Calculated properties

calcite-type cobaltous carbonate by r2SCAN → theoretical band gap E_g 1.55 eV
CSi5Sn2 (space group Pm, no. 6) by r2SCAN (remark: doubtful: it includes the strain energy of another functional's geometry) → formation energy from the elements 0.34 eV/atom